cubic Rh3Hf (Pm-3m, #221), Ta at the Hf position (Ta_Hf), 1 in 8 by PBEsol => DOS near EF (about ±0.4 eV) 0.874 states/eV per atom
monoclinic SiGe (C2/m, #12), Sb at the Ge position (Sb_Ge) (site 3 of 3), 16.7% Sb by r2SCAN => a 17.30 Å, lattice parameter b 3.965 Å, unit cell dimension c 7.977 Å, doped-site bond distance d_avg, averaged over the 4 nearest neighbours 2.606 Å, change in average atomic volume 4.176 %